First-principles data

Within HISS, Cl on O's site in amorphous InGaZnO4 of low density (5.24 g/cm³) (at an O site originally bonded to Ga at 1.86 Å, Ga at 1.90 Å, Zn at 2.03 Å, Zn at 2.27 Å) (remark: a learned potential made the glass; not checked against measurements; one site in one model; the ion has left its site, so it's more like an interstitial near a neutral vacancy; a lower form of another sort isn't counted) is found to have a trap depth E_c − E_t (+/-) of 0.02 eV.